Calculated properties

Q: What does PBEsol give for the (20-21) facet of hexagonal LaCuCd intermetallic in P-62m, No. 189?
A: The specific surface energy is 1.03 J m-2.

Q: What does r2SCAN give for the (102) facet of orthorhombic TaNiAs2 (tantalum nickel arsenide) in Pnma, No. 62 (NSP calculation)?
A: The specific surface energy is 0.86 J m-2.

Q: What does r2SCAN give for alpha-magnesium hydride(210) surface?
A: The specific surface energy is 0.68 J m-2.

Q: What does r2SCAN give for the (101) facet of orthorhombic ZrCuGe (zirconium copper germanide) in Pnma, No. 62?
A: The specific surface energy is 1.79 J m-2.

Q: What does r2SCAN give for the (110) surface of zinc-blende ZnSe in F-43m?
A: The specific surface energy is 0.43 J m-2.
In the lab, it shows a surface energy of 0.6 J/m² ((110) face, fracture energy, fracture experiments).

Q: What does PBEsol give for the (010) facet of orthorhombic WNiIr2 intermetallic in Cmcm, No. 63 (NSP calculation)?
A: The specific surface energy is 2.64 J m-2.

Task: estimate the r2SCAN result for the (01-12) facet of rhombohedral La4Ti3O12 (lanthanum titanium oxide) in R-3, No. 148.
Answer: specific surface energy 1.21 J m-2

Task: estimate the r2SCAN result for the (10-10) facet of trigonal SrLa4Ti4O15 (strontium lanthanum titanium oxide) in P3c1, No. 158.
Answer: specific surface energy 1.32 J m-2

Q: What does r2SCAN give for the (113) facet of tetragonal PrPd2Ag7 intermetallic in P4/mmm, No. 123?
A: The specific surface energy is 1.08 J m-2.

Q: What does r²SCAN+rVV10 give for the (100) facet of cubic KI (potassium iodide) in Fm-3m, No. 225?
A: The specific surface energy is 0.16 J m-2.
Experimentally, KI (Fm-3m) has a surface energy of 0.139 J/m² ((001) face, extrapolated to 0 K, cleavage or contact angle).